Calculated properties

We ran DFT (PBEsol) on the CaZr₂N₃ (110) surface (space group I4/mmm, tetragonal) and found that its surface energy σ is 1.08 J m-2. We ran r2SCAN+rVV10 on BaAl₂ON₂ (space group Pca2₁, orthorhombic) and found that its formation energy from the elements is -1.94 eV per atom.